Calculated properties

a-In-Zn-O (In:Zn = 1:5) containing an H_i defect, 0 charge state, H–Zn and H–In bond lengths 1.81 and 2.05 Å, shortest H···O distance 2.29 Å by r²SCAN (remark: a learned potential made the glass) -> Bader net charge on hydrogen -0.17 e
Pt (Fm-3m), cleavage through a sheet of interstitial H in the (111) plane, 3.72 H per nm² or 1 per 4 primitive cells of the plane, neutral cell, cut between atomic planes 2.27 Å apart, with H in the crystal before cleaving by r²SCAN (remark: a lower, probably false magnetic state was set aside) -> partial charge on hydrogen from Bader analysis 0.04 e, shortest H-Pt interatomic distance 1.759 Å, out-of-plane expansion at the sheet 0.11 Å
H at an O vacancy site in amorphous Ga Zn oxide with Ga and Zn in the atomic ratio 2:1, 0 charge state, H–Ga and H–Zn bond lengths 1.62 and 1.88 Å, shortest H···O distance 2.55 Å by r²SCAN (remark: a learned potential made the glass) -> Bader net charge on hydrogen -0.43 e
substitutional hydrogen on an oxygen site, H_O, in amorphous indium gallium zinc oxide (In:Ga:Zn = 2:1:1), charge 0, H coordinated by 2 In (1.81 Å, 2.11 Å), nearest-neighbour O of H at 2.63 Å by r²SCAN (remark: a learned potential made the glass) -> Bader net charge on hydrogen -0.41 e
Al (Fm3̄m, no. 225), H interstitial at the (111) ISF by r²SCAN (VASP) -> hydrogen Bader net charge at the most energetically favourable site within the fault -1.2 e, distance from H to its nearest Al neighbour at the most energetically favourable site in the fault 1.855 Å, Bader charge of H far from the fault -1.2 e, shortest H–Al bond length far from the fault 1.847 Å, relaxation volume far from the fault 4.0 Å^3
an O vacancy holding one H in amorphous InGaZnO4 (cooled at 270 K/ps), charge 0, with H bonded to Zn at 1.65 Å, Ga at 1.70 Å, and 2.43 Å from the nearest O by r²SCAN (remark: a learned potential made the glass) -> Bader net charge on hydrogen -0.43 e
one hydrogen atom introduced into the amorphous TiSi structure, one simulation box, in the deepest energy well, surrounded by Ti at 1.86, 1.86, 1.90 and 1.91 Å by r²SCAN (remark: a learned potential made the glass) -> H net atomic charge (Bader partitioning) -0.69 e, approximate V̄_H per atom 1.3 Å^3, max. displacement u_max of the host atoms (reached by Ti) 0.19 Å
one hydrogen atom introduced into the amorphous Ni₅₀Zr₅₀ structure, one simulation box, in the deepest energy well, surrounded by Zr at 2.05, 2.08, 2.10 and 2.19 Å by r²SCAN (remark: a learned potential made the glass) -> H net atomic charge (Bader partitioning) -0.77 e, approximate V̄_H per atom 1.3 Å^3, max. displacement u_max of the host atoms (reached by Ni) 0.08 Å
Os (P63/mmc), H migration by the interstitial mechanism, at the highest saddle for diffusion in three dimensions, H next to 3 Os by r²SCAN -> partial charge on hydrogen from Bader analysis -0.22 e, volume of the H atom's Bader basin 2.3 Å^3
a-Ga-Zn-O (Ga:Zn = 1:5) containing an H_i defect, charge 0, H coordinated by 2 Zn (1.77 Å, 1.83 Å), nearest-neighbour O of H at 2.49 Å by r²SCAN (remark: a learned potential made the glass) -> Bader net charge on hydrogen -0.25 e
Ru (P63/mmc), cleavage through a sheet of interstitial H in the (0001) plane, 3.95 H per nm² or 1 per 4 primitive cells of the plane, neutral cell, cut between atomic planes 2.13 Å apart, with H on the relaxed surface after cleaving by r²SCAN -> partial charge on hydrogen from Bader analysis -0.28 e, shortest H-Ru interatomic distance 1.894 Å, signed perpendicular distance Δz of H above the outermost atom of the host 1.07 Å
CMo (P6̄m2, no. 187), H at a vacancy trap on the C sublattice, H with 6 Mo and 8 C neighbors by r²SCAN -> partial charge on hydrogen from Bader analysis -0.47 e, volume of the H atom's Bader basin 5.0 Å^3
Cu (Fm3̄m, no. 225), (111) cleavage with H occupying interstitial sites on the fracture plane, H on the relaxed fracture surface, cleaved across a 2.06 Å interplanar gap, 18.09 H atoms/nm² in the plane (1 per primitive planar cell), neutral supercell by r²SCAN -> partial charge on hydrogen from Bader analysis -0.26 e, shortest H-Cu interatomic distance 1.684 Å, signed perpendicular distance Δz of H above the outermost atom of the host 0.84 Å
one hydrogen atom introduced into the amorphous Ru₅₀Ta₅₀ structure, one simulation box, in the deepest energy well, surrounded by Ta at 1.96, 1.96, 1.98 and 1.98 Å by r²SCAN (remark: a learned potential made the glass) -> H net atomic charge (Bader partitioning) -0.66 e, approximate V̄_H per atom 2.1 Å^3, max. displacement u_max of the host atoms (reached by Ta) 0.11 Å
Si₂Ti (Fddd, no. 70), interstitial hydrogen diffusion, cell with a shortest and c longest, at the highest transition state on the (001) in-plane diffusion path, H neighbored by 2 Si and 1 Ti by r²SCAN -> partial charge on hydrogen from Bader analysis -0.84 e, volume of the H atom's Bader basin 5.1 Å^3
Rh (Fm3̄m, no. 225), interstitial hydrogen (Hᵢ), H at its preferred site, with 6 Rh in its coordination shell by r²SCAN -> partial charge on hydrogen from Bader analysis -0.08 e, volume of the H atom's Bader basin 2.3 Å^3
NTi (Fm3̄m, no. 225), H at a vacancy trap on the Ti sublattice, nearest neighbors of H: 1 N by r²SCAN -> partial charge on hydrogen from Bader analysis 0.49 e, volume of the H atom's Bader basin 2.2 Å^3
an O vacancy holding one H in amorphous In-Ga-Zn oxide (In:Ga:Zn = 4:1:1), charge 0, with H bonded to Zn at 1.59 Å, In at 1.86 Å, and 2.27 Å from the nearest O by r²SCAN (remark: a learned potential made the glass) -> Bader net charge on hydrogen -0.35 e
Al3Sc (Pm-3m), interstitial H, another low site, H next to 6 Al, 2.04 Å from the nearest ideal Al site by r²SCAN -> partial charge on hydrogen from Bader analysis -1.35 e, volume of the H atom's Bader basin 7.9 Å^3
CdS (P6₃mc, no. 186), H on an interstitial site at the deformation-type I2 stacking fault on (0001), q = +1 by r²SCAN -> hydrogen Bader net charge at the most energetically favourable site within the fault -0.04 e, nearest-neighbour distance of H at the lowest-energy site in the fault 1.344 Å, Bader charge of H far from the fault -0.04 e, dNN(H) far from the fault 1.344 Å
H at an O vacancy site in amorphous In Zn oxide with In and Zn in the atomic ratio 1:1, 0 charge state, H–In and H–Zn bond lengths 1.76 and 2.09 Å, shortest H···O distance 2.40 Å by r²SCAN (remark: a learned potential made the glass) -> Bader net charge on hydrogen -0.34 e
AlSc (Pm3̄m, no. 221), interstitial hydrogen (Hᵢ), lowest-energy site, H coordinated by 2 Al and 4 Sc by r²SCAN -> partial charge on hydrogen from Bader analysis -1.00 e, volume of the H atom's Bader basin 8.3 Å^3
substitutional hydrogen on an oxygen site, H_O, in amorphous indium gallium zinc oxide (In:Ga:Zn = 3:1:1), charge 0, H coordinated by 2 In (1.83 Å, 1.97 Å), nearest-neighbour O of H at 2.79 Å by r²SCAN (remark: a learned potential made the glass) -> Bader net charge on hydrogen -0.43 e
Pd (Fm3̄m, no. 225), one hydrogen atom captured by a single vacancy, nearest neighbors of H: 3 Pd by r²SCAN (remark: run without spin, though r2SCAN would give the crystal moments) -> partial charge on hydrogen from Bader analysis -0.03 e, volume of the H atom's Bader basin 3.9 Å^3
one hydrogen atom introduced into the amorphous Ti₃₅Al₁₅N₅₀ structure, in one cell, at the highest saddle of the easiest endless path, with nearby atoms Ti 1.69, Al 1.88, N 2.06 Å away by r²SCAN (remark: a learned potential made the glass) -> H net atomic charge (Bader partitioning) -0.52 e, approximate V̄_H per atom 4.8 Å^3, max. displacement u_max of the host atoms (reached by N) 0.31 Å
N₄Si₃ (P6₃/m, no. 176), (101̄0) cleavage with H occupying interstitial sites on the fracture plane, β-Si3N4-type structure, 9.06 H per nm² or 2 per primitive cell of the plane, neutral cell, cut between atomic planes 1.24 Å apart, with Si outermost on both sides, with H on the relaxed surface after cleaving by r²SCAN -> lower of the 2 distinct H Bader charges -0.69 e, Bader charge on H (higher of 2 distinct values) 0.44 e, shortest H-N interatomic distance 1.01 Å, outward offset Δz of H from the outermost host atom along the surface normal (lower of 2 unique values) 0.38 Å, H height above the topmost host atom (higher of 2 distinct values) 1.47 Å, shortest H-Si interatomic distance 1.48 Å
one hydrogen atom introduced into the amorphous Ti₃₇Al₂₇C₃₆ structure, in one cell, at the highest saddle of the easiest endless path, with nearby atoms Al 1.69, Ti 1.86, Al 2.01 Å away by r²SCAN (remark: a learned potential made the glass) -> H net atomic charge (Bader partitioning) -0.88 e, approximate V̄_H per atom 1.4 Å^3, max. displacement u_max of the host atoms (reached by Al) 0.49 Å
Co (P6₃/mmc, no. 194), (0001) cleavage with H occupying interstitial sites on the fracture plane, Γ_H = 38.25 nm⁻² (2 per primitive 2D cell), cell charge q = 0, cleavage between atomic planes spaced by 1.98 Å, pre-cleavage state with H in the host by GGA-PBEsol -> partial charge on hydrogen from Bader analysis -0.24 e, shortest H-Co interatomic distance 1.79 Å, H site moment, m(H) 0.01 Bohr magnetons, out-of-plane expansion at the sheet 0.40 Å
Zr (P6₃/mmc, no. 194), interstitial hydrogen (Hᵢ), global minimum before adding zero-point vibrational energy, hydrogen 4-coordinated by zirconium by r²SCAN -> partial charge on hydrogen from Bader analysis -0.90 e, volume of the H atom's Bader basin 6.6 Å^3
AlNTi₂ (P6₃/mmc, no. 194), interstitial hydrogen (Hᵢ), another low-energy site, H with 3 Al and 2 Ti neighbors, 1.72 Å from the nearest ideal Al lattice position by r²SCAN -> partial charge on hydrogen from Bader analysis -0.95 e, volume of the H atom's Bader basin 7.6 Å^3
Al₂Cu (I4/mcm, no. 140), H at a vacancy trap on the Cu sublattice, nearest neighbors of H: 2 Al by r²SCAN -> partial charge on hydrogen from Bader analysis -0.93 e, volume of the H atom's Bader basin 7.6 Å^3
a-Ga-Zn-O (Ga:Zn = 1:2) containing an H_i defect, q = 0, d(H–Zn) = 1.74, 1.83, 1.87 Å, shortest d(H–O) = 2.28 Å by r²SCAN (remark: a learned potential made the glass) -> Bader net charge on hydrogen -0.26 e